{"compound": "polar orthorhombic (Pca21) ZrO2 with Ca on 3.12% of the cation sites and compensating vacancies on 1.56% of the O sites", "system": "(111) film at -2% biaxial strain, one quasi-random Zr31CaO63 cell", "method": "r2SCAN+rVV10", "remark": "not checked against measurements", "lattice parameter a [Å]": 5.228, "lattice constant b [Å]": 5.033, "unit-cell dimension along the c axis [Å]": 5.072}
{"compound": "polar o-HfO2 with 6.25% of the cations replaced by Sr and 3.12% of the O sites left vacant as compensation", "system": "film orientation (001), +2% biaxial strain, Hf30Sr2O62 simulation cell, one quasi-random structure", "method": "r2SCAN+rVV10", "remark": "not checked against measurements", "calculated bandgap (counting any defect levels) [eV]": 4.00}